## the product complex of the gas-phase ligand exchange RuF5 + GeH4 → RuHF4 + GeH3F, quartet
PW6B95-D3(BJ)//ωB97X-D3(BJ) results
remark: not checked against measurements
298 K enthalpy referenced to the isolated reactants: -199.3 kJ mol⁻¹